Computed values

r2SCAN predicts that interstitial O at the asymmetric 77° grain boundary (9 -5 -4 -3)/(-3 8 -5 -7) in hcp Ru (site ranked 10 of 116 from the most stable by a learned potential, 1.09 solute atoms per nm²) (remark: not checked against measurements) has a segregation energy relative to the most stable bulk Ru site (negative = bound) of -1.96 eV.